At the rev-vdW-DF2 level, Ir_4/SiO₂(101) (α-cristobalite, 2.4 OSiMe3 nm⁻², 2.4 OH nm⁻²) (most stable structure located, not reacted with the substrate) (remark: the same calculation in r2SCAN+rVV10 missed its lab check; may include a change of the surface itself; an atom lies within the surface; rests on an intact structure that is metastable against reacting with the surface; the flat form isn't level) shows an E_b/n relative to isolated adatoms (positive = attractive) of 2.16 eV, a ΔE for detaching one adatom to infinite separation on the surface of 3.09 eV, an energy per atom relative to the bulk metal of 3.59 eV, a cluster binding energy per atom with respect to atoms in vacuum (> 0 if bound) of 4.12 eV and a reaction energy for dissociation into adsorbed fragments of 2 and 2 atoms of 4.37 eV. According to RPBE, 6-atom Mn nucleus on a W(110) substrate (most stable structure located, not reacted with the substrate) (remark: the same calculation in r2SCAN+rVV10 missed its lab check) has an E_b/n relative to isolated adatoms (positive = attractive) of 0.26 eV, a ΔE for detaching one adatom to infinite separation on the surface of 0.42 eV, a cluster binding energy per atom with respect to atoms in vacuum (> 0 if bound) of 3.31 eV, a reaction energy for dissociation into adsorbed fragments of 4 and 2 atoms of 0.64 eV and a reaction energy for dissociation into adsorbed fragments of 3 and 3 atoms of 0.64 eV. At the r²SCAN+rVV10 level, a 4-atom Ni cluster on bare TiN(111), ending in Ti (lowest form found, unreacted with the surface) (remark: this method missed its lab check; the program warned about an electronic state; the slab's magnetism may be an artefact) shows an E_b/n relative to isolated adatoms (positive = attractive) of 0.25 eV and a ΔE for detaching one adatom to infinite separation on the surface of 0.29 eV. At the r²SCAN+rVV10 level, 2-atom Ru cluster on H-passivated Si(111) with one H per surface Si atom (minimum-energy geometry found, adsorbate–surface reaction allowed) (remark: this method missed its lab check; it reacts with the surface, and a lower structure may well be missing) shows an E_b/n relative to isolated adatoms (positive = attractive) of 0.49 eV, an energy per atom relative to the bulk metal of 2.06 eV and a cluster binding energy per atom with respect to atoms in vacuum (> 0 if bound) of 4.61 eV.